r²SCAN predicts that Mo (spin-unpolarized) has an energy of formation of 0.0 eV/atom.
r²SCAN+rVV10, averaged at 300 K gives Cd1 Ge2 O5 (P1̄, #2) a mean hole mass of 5.07 mₑ.
r²SCAN+rVV10 predicts that a (101̄) slab of Cs1 Se3 Te1 (P2₁/c, #14) has a surface energy of 0.3 J/m2.
r²SCAN predicts that H1 Na1 S1 (P2₁/m, #11) has a net moment of 0.0 μB/atom.